HSE06 hybrid DFT gives In3ZrHf3(0001) surface [P63/m, no. 176] (7.5 Å film) (remark: doubtful: it includes the strain energy of another functional's geometry) a surface energy per unit area of 1.37 J/m2. HISS gives Pt5Ge2(100) surface [C2/c, no. 15] (10.7 Å film) (remark: doubtful: it includes the strain energy of another functional's geometry) a surface energy per unit area of 1.13 J/m2.